Calculated properties

- La$_2$Th$_3$(105) (I4/mmm): r2SCAN+rVV10 work function 3.57 eV
- Ti$_2$NbSn(201) (P4$_2$/mmc): DFT-r2SCAN work function 4.07 eV
- TiNb$_4$Te$_2$S$_6$(001) (P$\bar{1}$): DFT-r2SCAN work function 3.93 eV
- LiCoCr$_4$S$_8$(310) (F$\bar{4}$3m): DFT-r2SCAN work function 5.69 eV
- Co8AlSi4 (R-3m), (11-20) surface: DFT-r2SCAN work function 4.79 eV
- MgMn2N2 (C2/m), (201) surface: DFT-r2SCAN work function 3.58 eV
- MnIr$_3$Ga$_2$(0001) (P$\bar{3}$m1): DFT-r2SCAN work function 4.74 eV
- VPd2 (Pnma), (012) surface: DFT-r2SCAN work function 4.35 eV